DFT results

When YbS (Fm-3m) is measured, the zone-centre TO phonon is 203 cm⁻¹ (77 K, IR). Within BLYP, NaCl-type YbS (remark: without LO-TO splitting) is found to have a top zone-centre optical mode of 184 cm-1.